Computed values

## PdAuAg2Ga6 [P2]
optB86b-vdW results
calculated band gap Eg: 0.0 eV

## ordered Mo₀.₇₅W₀.₂₅O₃ [#8], +3% biaxial strain parallel to (001), zero out-of-plane strain
HSE06 hybrid DFT results
calculated band gap Eg: 3.4 eV

## C₁₈Br₂F₁₀N₂S₂ [#14]
rVV10 results
calculated band gap Eg: 2.0 eV

## C₁₈H₈N₄O₂ [#12], P = 0.5 GPa
vdW-DF-cx results
calculated band gap Eg: 1.4 eV

## C₃H₃BrN₂O₃ [#11], +1% biaxial strain parallel to (100), zero out-of-plane strain
SCAN+rVV10 results
calculated band gap Eg: 3.4 eV

## TiPt2SSe5 [P3m1], +3% biaxial strain in the (0001) plane, other dimensions held
HSE06+D3(BJ) results
remark: doubtful
calculated band gap Eg: 0.3 eV

## Cs₃AlF₆ [#139]
rSCAN results
calculated band gap Eg: 6.4 eV

## TiSn₃S₇Se [#160]
LAK results
calculated band gap Eg: 1.0 eV

## SrCuO₆I [#163]
DFT-LDA results
calculated band gap Eg: 0.0 eV

## Ti₂FeCu [#123]
HSE06 hybrid DFT results
calculated band gap Eg: 0.0 eV

## In₂Te [#42], shear strain of +3.6% between the [100] and [010] directions
r2SCAN meta-GGA results
calculated band gap Eg: 0.0 eV

## MnNi₇ [#229], with the lattice vectors of MnFe₇
HSE06 hybrid DFT results
calculated band gap Eg: 0.0 eV